Computed values

When rhombohedral Y2ZrFe9 (R-3m, rhombohedral) is calculated with r²SCAN, the shear elastic modulus is 54.8 GPa, the elastic modulus (E) is 142 GPa, the Poisson coefficient is 0.30, the density is 7.00 g/cm3, the hydrostatic bulk modulus is 116 GPa and the universal elastic anisotropy (A_U) is 0.09.

We ran r²SCAN on orthorhombic Ca2CuZn5 (Cmcm, orthorhombic) and found that its interband part of Im ε(ω) at a photon energy of 0.5 eV is 108, its interband part of Im ε(ω) at a photon energy of 0.75 eV is 80, its interband part of Im ε(ω) at a photon energy of 1 eV is 54, its interband part of Im ε(ω) at a photon energy of 1.25 eV is 34, its interband part of Im ε(ω) at a photon energy of 1.5 eV is 24 and its interband part of Im ε(ω) at a photon energy of 2 eV is 12.

We ran r²SCAN on tetragonal Li2EuGeO4 (I-42m, tetragonal) and found that its separation of the two highest valence bands in the VBM spin channel is 0.00 eV.

When monoclinic Ba2CePaP4 (P2/m, monoclinic) is calculated with r2SCAN+rVV10, the saturation magnetisation μ_0M_s is 0.044 T and the P(E_F) is 71 %.

When monoclinic CsNaThO3 (P21/m, monoclinic) is calculated with HSE, the calculated direct band gap is 4.34 eV, the calculated band gap with SOC is 4.05 eV and the calculated SOC-corrected minimum direct gap is 4.08 eV.

We ran r²SCAN on hexagonal La2Ru3Al (P63/mmc, hexagonal) and found that its magnetic moment on the lanthanum atom is -0.09 μB, its magnetic moment on the ruthenium atom is 0.79 μB and its magnetic moment on the aluminum atom is -0.03 μB.

When rhombohedral Mn2Cm3Sb3O14 (R-3m, rhombohedral) is calculated with r2SCAN+U, the effective density of states in the valence band at 300 K is 4.3e+20 per cm³, the separation of the two highest valence bands in the VBM spin channel is 0.00 eV and the separation of the valence-band edges of the two spin channels is 0.59 eV.

We ran r²SCAN on monoclinic SrAgZnF6 (C2/c, monoclinic) and found that its a-axis hole effective mass is 15 m_0.

When monoclinic CuAg2Au6 (C2/m, monoclinic) is calculated with r²SCAN, the ρλ product along the least favorable axis is 12.4 ×10⁻¹⁶ Ω m².

We ran r2SCAN+rVV10 on tetragonal Sr5As2OS (P4/mmm, tetragonal) and found that its 3p-projected electron count per S site in the occupied bands is 5.4 and its band center ε_3p − E_VBM of occupied S states is -2.60 eV.

We ran HSE on tetragonal K2LiOCl (P4/mmm, tetragonal) and found that its calculated band gap is 3.7 eV.

We ran r2SCAN+rVV10 on triclinic Cs4PdAs2S8 (P-1, triclinic) and found that its 4p-projected electron count per As site in the occupied bands is 2.8, its 3p-projected electron count per S site in the occupied bands is 4.7 and its band center ε_3p − E_VBM of occupied S states is -1.96 eV.

We ran r2SCAN+rVV10 on WOBr4 (I4) and found that its nearest-neighbour W–O distance is 1.75 Å and its nearest-neighbour W–Br distance is 2.46 Å.

We ran r²SCAN on orthorhombic Au5In3 (Cmcm, orthorhombic) and found that its nearest-neighbour Au–In distance is 2.79 Å.

When monoclinic K3Sr2BiO6 (C2/m, monoclinic) is calculated with r2SCAN shifted to the HSE06 gap, the direct optical absorption onset E_onset at 1 μm⁻¹ is 3.36 eV, the calculated excess of the optical onset over the energy gap is 0.25 eV, the direct optical absorption onset E_onset at 10 μm⁻¹ is 3.70 eV, the linear absorption coefficient (direct transitions, 589 nm) is 0.00 per μm and the photovoltaic efficiency limit of a 0.5 μm film from direct optical transitions is 1.8 %.

We ran r2SCAN+rVV10 on orthorhombic C5H3NO3S (Pna21, orthorhombic) and found that its 2p-projected electron count per N site in the occupied bands is 1.8, its band center ε_2p − E_VBM of occupied N states is -7.83 eV, its 3p-projected electron count per S site in the occupied bands is 3.7 and its band center ε_3p − E_VBM of occupied S states is -3.45 eV.